First-principles data

When orthorhombic HfZrAs₄ (Pmn2₁) is calculated with vdW-DF-C09 (remark: doubtful: it includes the strain energy of another functional's geometry), the ΔH_f is -0.85 eV/atom.

When RhTaO4 (I41md) is calculated with DFT-LDA (remark: doubtful: it includes the strain energy of another functional's geometry), the ΔH_f is -2.35 eV/atom.

We ran SCAN on rhombohedral InGa₃O₆ (R3) (remark: doubtful: it includes the strain energy of another functional's geometry) and found that its ΔH_f is -2.01 eV/atom.

We ran SevenNet-l3i5 (machine-learned potential) on In4SnGeSi2O14 (Cm) and found that its ΔH_f is -1.89 eV/atom.

We ran MACE-MPA-0+D3(BJ) (machine-learned potential) on In3GaTeSe3 (P3m1) and found that its ΔH_f is -0.46 eV/atom.

We ran PBE+D3 on trigonal Na₃Li₃Sb₂ (P3m1) (remark: doubtful: it includes the strain energy of another functional's geometry) and found that its ΔH_f is -0.49 eV/atom.

We ran revTPSS on monoclinic In₄BrCl₃ (Cm) (remark: doubtful: it includes the strain energy of another functional's geometry) and found that its ΔH_f is -0.73 eV/atom.

When rhombohedral GeSi₃C₃Sn (R3m) is calculated with GGA-PBE (remark: doubtful: it includes the strain energy of another functional's geometry), the ΔH_f is 0.37 eV/atom.

When orthorhombic TaFeP (Pnma) is calculated with GGA-PBEsol (remark: doubtful: it includes the strain energy of another functional's geometry), the ΔH_f is -0.97 eV/atom.

When AlScO3 (P3m1) is calculated with DFT-LDA (remark: doubtful: it includes the strain energy of another functional's geometry), the ΔH_f is -3.48 eV/atom.

We ran SevenNet-0 (machine-learned potential) on monoclinic Ge₂Sb₂Se₂TeS₂ (Cm) and found that its ΔH_f is -0.19 eV/atom.

We ran GGA-PBE on cubic Zr₃SnC₄ (P4̄3m) and found that its ΔH_f is 0.04 eV/atom.